ωB97M-V without VV10//ωB97X-D3(BJ) gives gaseous Mo(CO)5(PF3) (name: pentacarbonyl(trifluorophosphine)molybdenum) a dipole moment of 0.62 D.
HSE06-D3(BJ)//r²SCAN+rVV10 gives the etch step (*O)3SiH + HCl(g) → (*O)2SiHCl + *OH (HCl breaking the Si-O back bond) on α-cristobalite SiO2(101) at a single-silanol coverage of 4.9 groups/nm² (1.63 nm² slab model) (remark: not checked against measurements) an adsorption energy before reaction (negative if bound) of -0.50 eV, a reaction energy (from the separated reactants to the product) of 0.60 eV and a reaction energy (from the separated reactants to the product, at the best site found) of 0.05 eV.
ωB97M-V//ωB97X-D3(BJ) gives e + Fe(OH)2 → OH + Fe(OH)+ + 2e (dissociative ionization, gas phase) (remark: not checked against measurements) a thermochemical threshold energy at 0 K of 12.10 eV.
HSE06 on r²SCAN+rVV10 geometries predicts that charge-compensated La-doped tetragonal ZrO2 (P42/nmc) with La on 6.25% of cation sites and vacancies on 1.56% of O sites (Zr30La2O63 SQS supercell, one configuration, matched to the polar phase's (111) plane at -2% biaxial strain, own lowest-energy orientation) (remark: not checked against measurements) has a computed band gap (counting any defect levels) of 5.52 eV.
RPBE//rev-vdW-DF2 gives the reaction PF2* → PF* + F* on Si-terminated CoSi2(111) (remark: not checked against measurements) a reaction energy (each species adsorbed separately) of -0.66 eV.
DFT-LDA gives Ga-doped layered hexagonal Zn0.67Mg0.33O with charge-compensating cation vacancies (Ga on 12.5%, vacancies on 6.25% of cation sites), layers held flat (cell and ions relaxed to zero stress, single Zn23Mg16Ga6O48 SQS cell) (remark: not checked against measurements) a lattice constant a of 3.401 Å and a lattice constant c of 4.265 Å.
a collision-limit estimate on r²SCAN-D4//PBE0-D3(BJ) predicts that the gas-phase reaction [Ca(OH)2]2 → 2 Ca(OH)2 (remark: not checked against measurements) has a log10 of an upper bound on the high-pressure rate constant in s⁻¹ (200 °C) of -10.4, a log10 of an upper bound on the high-pressure rate constant in s⁻¹ (300 °C) of -5.6 and a log10 of an upper bound on the high-pressure rate constant in s⁻¹ (400 °C) of -2.3.
ωB97M-V//r²SCAN+rVV10 gives bis(ethylbenzene)molybdenum adsorbed on a full inhibitor layer of acetic acid (bound by AcOH + NH2* → C2H3O2* + NH3; 4.3 per nm²), less one molecule per cell, on amorphous Si3N4 surface with 4.3 NH2 nm⁻² and 4.3 NH nm⁻² (slab cell with a surface area of 1.16 nm²) (remark: not checked against measurements; one patch of a glass that a learned potential made; the slab has a lower form) a molecular adsorption energy (negative if bound) of -1.28 eV.
r²SCAN gives cerium-doped HfO2, antipolar orthorhombic phase (Pbca), dopant concentration 9.38% of cation sites (cell and ions relaxed to zero stress, single Hf29Ce3O64 SQS cell) (remark: not checked against measurements) an energy relative to the polar Pca21 phase of -9.4 meV per formula unit.
r²SCAN + T-matrix and Boltzmann transport gives Nb on the Sn site (Nb_Sn) in rutile tin dioxide (+1 charge state, excluding phonon scattering by free carriers, isotropic average) (remark: this method missed its lab check on dopants that give free carriers; the defect's scattering is probably a little low; the change in the bonds probably reaches beyond the atoms calculated) a lattice thermal conductivity at 300 K (1e17 defects/cm³) of 47.1 W/(m K), a lattice thermal conductivity at 300 K (1e18 defects/cm³) of 47.0 W/(m K), a lattice thermal conductivity at 300 K (1e19 defects/cm³) of 46.3 W/(m K), a lattice thermal conductivity at 300 K (1e20 defects/cm³) of 41.1 W/(m K) and a lattice thermal conductivity at 300 K (1e21 defects/cm³) of 25.5 W/(m K).
B3LYP-D4/C-PCM predicts that the first transition state in the aqueous cleavage of the Si-O bond of Si(OH)2F-OSi(OH)3 (a cluster model of SiO2) by OH⁻ (4 further explicit waters, etchant at 1 mol/L, associative path; at this point: Si-O forms and H transfer) has a Si-O distance (bond to the leaving group) of 1.667 Å, a magnitude of the imaginary frequency of 728 cm-1, a Si-O distance (forming bond) of 1.924 Å and an angle between the forming bond and the bond to the leaving group of 88 degrees.
ωB97X-D3(BJ) gives gaseous TiCl3⁺ (singlet, cation of: titanium trichloride) a Ti-Cl distance (center to ligand) of 2.095 Å, a smallest Cl-Ti-Cl angle of 112 degrees and a largest Cl-Ti-Cl angle of 113 degrees.